Simulation summary

crystal & system & theory & remark & core-level C 1s binding energy (from the vacuum level of the adsorbate-free surface, calibrated to one measured line) [eV] \\
\hline
amorphous SiO$_2$ with a surface OH density of 4.1 nm⁻² & C atom (in C8H11O2Si; bonded to H and 2 C; one of 5 alike) of the adsorbed product of the step O-H* + SiPh(OMe)3 → O-SiPh(OMe)2* + MeOH, adsorbate coverage of 0.69 per nm² & HSE06 ΔSCF on r2SCAN+rVV10 geometries & its lab check passed, but had no case like this; one small patch, and a learned potential made the glass; the surface is metastable, as it has a lower form; the product may have lower forms & 289.84 \\